compound & space group & case & functional & remark & result \\
\hline
Ir(111) with a quarter monolayer of O adsorbed at fcc hollows in a (2×2) pattern & - & C atom (bonded to O and Co, and to 3 Ir of the surface) of intact adsorbed Co(CO)3(NO), adsorbed at a surface density of 0.98 × 10¹⁴ per cm² & r2SCAN ΔSCF on r2SCAN+rVV10 geometries & not checked against measurements; partly dissociated, with a bond stretched by over 18%; at best metastable, as a reacted form is lower & C 1s CLS with the bare substrate's work function added, vs. gaseous Co(CO)$_3$(NO) (C site bonded to O and Co) -2.97 eV; initial-state part of the C 1s shift (relative to C bonded to O and Co in gaseous Co(CO)3(NO), after adding the adsorbate-free surface's work function) 0.67 eV; final-state (screening) part of the C 1s shift (relative to C bonded to O and Co in gaseous Co(CO)3(NO), after adding the adsorbate-free surface's work function) -3.64 eV \\
AlN(0001) slab with three F adatoms per four first-layer Al atoms & - & surface Al atom (bonded to F and 3 N; 1.7 Å below the adsorbate-free surface's top heavy atom; one of 3 alike) beside intact adsorbed acetylacetone (enol), adsorbed at a surface density of 1.00 × 10¹⁴ per cm² & r2SCAN ΔSCF on r2SCAN+rVV10 geometries & its lab check passed, but had no case like this; the slab has an unscreened polarization field; a bond of the surface opens & screening component of the substrate-referenced aluminum 2p3/2 binding-energy shift 0.40 eV \\
CO adsorbed on the Al-terminated Ni$_2$Al$_3$(10$\bar{1}$1) surface & - & - & r2SCAN+rVV10//rev-vdW-DF2 & the same calculation in rev-vdW-DF2 missed its lab check on binding energies & adsorption Gibbs free energy ΔG$_{ads}$(T, p) at T = 200 °C and p = 10 Pa, harmonic approximation -0.41 eV; adsorption Gibbs free energy ΔG$_{ads}$(T, p) at T = 300 °C and p = 10 Pa, harmonic approximation -0.16 eV; adsorption Gibbs free energy ΔG$_{ads}$(T, p) at T = 400 °C and p = 10 Pa, harmonic approximation 0.09 eV \\
wurtzite BeO & #186 & $\mathrm{Ga_{Be}}$, charge state -1 & DFT (r2SCAN) & - & distance between Ga and its 3 nearest O neighbours 2.02 Å; Ga–O stretching force constant for the 3 nearest O neighbors 7.1 eV/Å²; separation between gallium and its 4th closest neighboring oxygen atom 2.32 Å; k$_{stretch}$(Ga–O) for the 4th nearest O 2.7 eV/Å² \\
MgO & - & ($\mathrm{V_{Mg}}$–$\mathrm{N_{O}}$) defect complex, charge state +1, S = 1, approximately Cs symmetry & PBEsol on HSE06 geometries & such values missed their lab check; not corrected for spin contamination & electron spin dipole-dipole part of the fine-structure parameter D 32883 MHz; magnitude of the transverse zero-field splitting from dipolar spin-spin coupling alone 213 MHz \\
anatase TiO$_2$ & - & ($\mathrm{Y_{Ti}}$–$\mathrm{Al_{Ti}}$) defect complex, -1 charge state, S = 1/2, symmetry close to Cs & r2SCAN on HSE06 geometries & this charge is never the stable one & N↑ − N↓ summed over all Al atoms -0.01 electrons; N↑ − N↓ summed over all O atoms 1.04 electrons; N↑ − N↓ summed over all Ti atoms -0.03 electrons; N↑ − N↓ summed over all Y atoms 0.00 electrons \\
bare Pt(111) & - & reaction CoCp(CO)2 → Co(C5H5)(CO)* + CO* (dissociative adsorption), 1.07 nm² cell & r2SCAN+rVV10 & this method missed its lab check on barriers; a structure isn't fully relaxed; its electronic state is in doubt & activation barrier relative to the adsorbed state 0.27 eV; ΔE‡ measured from the infinitely separated reactants -2.89 eV \\
In-Ga-Zn oxide (amorphous, 2:3:1 metal atomic ratio) & - & Zn atom (bonded to 4 O; to 5 O without the defect; 3.03 Å from the defect) at interstitial H (charge -1; as a hydroxyl; nearest metals In at 2.3 Å, Ga at 2.5 Å, Ga at 2.6 Å, Ga at 2.7 Å and Zn at 3.0 Å) & DFT (r2SCAN) & such values missed their lab check; a learned potential made the glass; metals trap two of the electrons, and in HSE06 such forms are almost never as stable as charge +1; includes a lasting rearrangement of the glass & ⁶⁷Zn quadrupolar coupling constant C_Q 25.2 MHz; η$_Q$ 0.45 \\
antiferrodistortive SrTiO$_3$ & - & vanadium substituting for Ti, charge 0, spin 1/2, about C1 symmetry, nucleus: O with 1 V at 1.94 Å, 1 Ti at 1.95 Å and 2 Sr at 2.64 to 2.67 Å, 1.94 Å from the atom with the most spin & hybrid DFT (HSE06) & some of the distortion may be the host's own & ¹⁷O isotropic hyperfine coupling constant 2.47 MHz; ¹⁷O anisotropic HFCC A$_{aniso}$ (A∥ = A$_{iso}$ + 2A_aniso) -4.66 MHz; e²qQ/h for ¹⁷O -2.28 MHz; quadrupolar asymmetry parameter η$_Q$ 0.42; spin-up minus spin-down electron count in the atom's Voronoi cell 0.021 electrons; p-orbital spin population in the atom's PAW sphere 0.008 electrons \\
hydrogenated a-Si containing 10 atomic percent hydrogen (represented by H$_{12}$Si$_{108}$) & - & reaction Si-Si + CH3OH → Si-OCH3 + H-Si of one molecule with one Si-Si bond, d(Si–Si) = 2.29 Å for a single typical bond, attacked Si: 2 H, 2 Si, leaving Si: 4 Si at 101/103/132° to the bond & r2SCAN+rVV10 & barely checked against measurements; a learned potential made the glass; other bonds change too; some cells of the glass have a lower form; probably about 0.2 eV too low, to judge by coupled cluster on molecules; the highest of 2 saddles; the attacked bond doesn't fully break; a higher saddle may lie on the way & transition state energy E$_{TS}$ (referenced to the free gas and pristine glass) 2.63 eV \\
IrAl & Pm-3m & Bi migration by the vacancy mechanism, on Ir's site, paired with a vacancy of Ir & PBEsol on r2SCAN geometries & not checked against measurements; an upper bound; activation energies built on it missed their lab check & barrier to long-range 3D migration 4.07 eV; energy of the highest solute–vacancy exchange transition state above the lowest-energy solute–vacancy pair 1.39 eV \\
alpha-Al2O3 & R-3c & La on Al's site next to La on Al's site, charge -1, spin 1/2, about C1 symmetry, nucleus: Al with 6 O at 1.81 to 1.99 Å, 3.86 Å from the atom with the most spin & hybrid DFT (HSE06) & the isotropic part lacks core polarization & ²⁷Al isotropic hyperfine coupling constant 54.5 MHz; ²⁷Al anisotropic hyperfine constant b (A∥ = a + 2b) 1.59 MHz \\
diamond (C) & - & ($\mathrm{H_{i}}$–$\mathrm{Si_{C}}$) defect complex, N↑ − N↓ equivalent to 1 μB at q = 0 and 0 μB at q = -1, higher-lying local minimum at q = 0 & HISS & the pair isn't bound at some charges; such values missed their lab check & PL band width W(0 K) for electron capture by the 0 state 0.43 eV; emission FWHM at 0 K for hole capture in charge state -1 0.47 eV \\
ZnSnO$_3$ glass & - & reaction Zn-O + H2 → Zn-H + H-O of one molecule with one Zn-O bond, for one 1.99 Å bond chosen as representative, with 4 O around the Zn under attack and 4 Zn around the leaving O, at 90°, 109° and 113° to the bond & transition-state theory on r2SCAN+rVV10 & not checked against measurements; a learned potential made the glass; other bonds change too; reducing the cations instead may be far more favourable; includes the molecule's move from another atom, where it may react more easily; a higher saddle may lie on the way; no tunnelling or back reaction & decadic logarithm of the kinetic prefactor in s⁻¹ with the zero-point vibrational term at 25 °C 14.5; decadic logarithm of the kinetic prefactor in s⁻¹ with the zero-point vibrational term at 400 °C 13.8; decadic logarithm of the kinetic prefactor in s⁻¹ with the zero-point vibrational term at 900 °C 13.5 \\
a-GaZnO (Ga:Zn = 2:1) & - & O atom (bonded to 3 Ga; 2.82 Å from the defect) at an O vacancy holding one H (charge +1; as H on metal; the missing O was bonded to 2 Ga and 1 Zn; nearest metals Ga at 1.7 Å, Zn at 2.0 Å, Ga at 2.5 Å, Zn at 2.9 Å and Ga at 3.1 Å) & LAK on r2SCAN geometries & such values missed their lab check; a learned potential made the glass; includes a lasting rearrangement of the glass & ¹⁷O quadrupole coupling constant (C_Q) 4.89 MHz \\
ZnO & - & ($\mathrm{S_{O}}$–$\mathrm{Na_{Zn}}$) defect complex, charge 0, spin 1/2, about C3v symmetry, nucleus: Zn with 4 O at 1.98 Å, 3.15 Å from the atom with the most spin & hybrid DFT (HSE06) & this charge is never the stable one; the isotropic part lacks core polarization & principal component of A(⁶⁷Zn) with the smallest absolute value -7.87 MHz; middle ⁶⁷Zn A-tensor principal value (ordered by magnitude) -8.31 MHz; largest-magnitude principal value of the ⁶⁷Zn hyperfine tensor -8.31 MHz \\
gas-phase dissociative ionization e⁻ + Hf(NH2)3(NMe2) → Hf(NH2)2(NMe2) + NH2⁺ + 2 e⁻ & - & - & CCSD(T)//ωB97X-D3(BJ) & not checked against measurements & 0 K thermochemical threshold energy 15.66 eV \\
amorphous SiO$_2$ with 4.1 OH/nm² & - & loss peak (mostly the bend of OH bonded to Si) in the infrared difference spectrum (after less before, reacting groups only, field normal to the surface, 20 cm-1 line width) of the step (O)2Hf(NEtMe)2* + H2O → (O)2Hf(NEtMe)(OH)* + HNEtMe (earlier: Hf(NEtMe)4 binds at O-H and loses NEtMe as HNEtMe, then the grafted group loses NEtMe as HNEtMe to another O-H), cell covering 1.5 square nanometres & r2SCAN+rVV10 & not checked against measurements; one small patch, and a learned potential made the glass; the product may have lower forms & equivalent single-line IR intensity of the bleach (peak-height basis, per cell) 13 km/mol \\
gas-phase reaction Mo(MeCp)(CO)(NO) + Si(OH)(CH3)(OSiH3)2 → MoH(OSi(CH3)(OSiH3)2)(MeCp)(CO)(NO) & - & second reactant: a molecular model of a silanol beside a methyl; surface modeled: a low-k organosilicate & PBE0-D3(BJ)//ωB97X-D3(BJ) & not checked against measurements & ΔH‡(298 K) relative to separated reactants on the singlet surface -45.9 kJ mol⁻¹ \\
amorphous In-Ga-Zn oxide (In:Ga:Zn = 3:1:2) & - & O atom (bonded to 1 In and 2 Ga; to 2 In and 2 Ga without the defect; 2.60 Å from the defect) at an O vacancy (charge +2; the missing O was bonded to 1 In, 2 Ga and 1 Zn; nearest metals Zn at 2.2 Å, Ga at 2.3 Å, Ga at 2.4 Å, In at 2.5 Å and Zn at 3.4 Å) & HSE06 on r2SCAN geometries & such values missed their lab check; a learned potential made the glass & ¹⁷O quadrupole coupling constant (C_Q) 5.60 MHz \\
MoCl$_5$* on Si-terminated tetragonal MoSi$_2$(112) with Cl* preadsorbed at 6.5 nm⁻² & - & 1.24 nm² of surface per periodic cell & rev-vdW-DF2 & the surface itself rearranges; the layer rearranges into a higher form than its reference, and a lower one may exist; an adsorbed state may be short-lived; may include a further rebuilding of the surface & shortest Cl–Si bond length between adsorbate and surface 2.19 Å; max. Mo-Cl bond length (adsorbate) 2.65 Å \\
W$_2$C & #162 & $\mathrm{Fe_{C}}$, most favorable crystallographically distinct site & RPBE on r2SCAN geometries & not checked against measurements & Fe impurity formation energy, referenced to bulk Fe and diamond 3.44 eV \\
an N vacancy with added H near the interface of Al2SiO5 on GaN(0001) & - & 1.5 Å into the GaN from interface 1, the Ga face, (0001), of GaN against Al2SiO5 & hybrid DFT (HSE06) & one site in one model; the passivant doesn't stay bonded at the defect & total spin magnetisation in charge state 0 0.00 Bohr magnetons; nearest-neighbor distance of the H atom, to N, charge state 0 1.018 Å; q$_{IAO}$(H), charge state 0 0.28 e \\
Ge4Se3S & P-1 & Ag on Ge's site, an ordered alloy, on the 2i site with 1 S + 2 Se neighbours at a mean 2.53 Å & hybrid DFT (HSE06) & a further charge may be stable & most positive stable charge state 0.00 e; lower limit of the stable charge states -1 e \\